First-principles data

- In4PAs3 [No. 215], +0.8% strain applied along the [111] axis: MS2 strain energy Es 0.525 meV atom⁻¹, uniaxial stress (tension positive) 0.776 GPa